Calculated properties

Calculations on Ta2V4FeIr [Pm] (ε_[010] = +1%, uniaxial) with DFT (r2SCAN) yield a N(E) within ~0.2 eV of EF of 0.633 states/eV per atom, a strain energy Es of 1.841 meV/atom and an axial stress under uniaxial loading (tensile positive) of 3.893 GPa.
With AM05, we obtain for AuSbO2 [R-3m] a Hill shear modulus of 16.17 GPa, an E_Hill of 46.09 GPa, an elastic tensor component C11 of 120.9 GPa, an elastic tensor component C12 of 69.99 GPa, an elastic tensor component C13 of 101.6 GPa and an elastic tensor component C33 of 207.1 GPa.